hydroxylated rutile SnO2(110) (OH_t 4.7 nm⁻², OH_br 4.7 nm⁻²), Si atom (in SiH3; bonded to 3 H, and to O of the surface) of the adsorbed product of the step O-H* + SiH3(NiPr2) → O-SiH3* + HNiPr2, adsorbate coverage of 0.78 per nm² by r2SCAN ΔSCF on r2SCAN+rVV10 geometries (remark: its lab check passed, but had no case like this; the product may have lower forms) -> binding energy Eb of the silicon 2p3/2 level with respect to the vacuum level of the surface without adsorbates (calibrated to one measured line) 106.11 eV
hydroxyl-terminated bixbyite In2O3(111) with 3.4 bridging OH groups per square nanometer, Si atom (in Cl5Si2; bonded to 2 Cl and Si, and to 2 O of the surface) of the adsorbed product of the step O-H* + Si2Cl6 → O-Si(SiCl3)Cl2* + HCl (SiCl3 = trichlorosilyl), adsorbate coverage of 0.56 per nm² by r2SCAN ΔSCF on r2SCAN+rVV10 geometries (remark: its lab check passed, but had no case like this; the product may have lower forms) -> binding energy Eb of the silicon 2p3/2 level with respect to the vacuum level of the surface without adsorbates (calibrated to one measured line) 106.62 eV